Simulation summary

DFT (PBEsol) gives the strontium magnesium tin nitride SrMg3SnN4 (Cm, No. 8) a theoretical Eg of 0.91 eV. DFT (LDA) gives Bi3SbSe2Te4 (Pm, No. 6) a median energy of optical excitations of 1.981 eV.